1. aqueous [Y(NH$_2$O)(H$_2$O)$_6$]²⁺ ion, dodecahedral, singlet, ligand bound by 1 O on N and 1 amine N; ligand, in any protonation state: hydroxylamine: B3LYP-D4/C-PCM with 12 explicit outer waters mean bond length from Y to the ligand's O on N 2.247 Å, mean coordination bond length ⟨Y–N(amine)⟩ 2.412 Å, d$_{avg}$(Y–OH₂) 2.422 Å, n$_{HB}$ donated to outer-shell waters 11, number of H-bonds accepted by the solute from the outer waters 6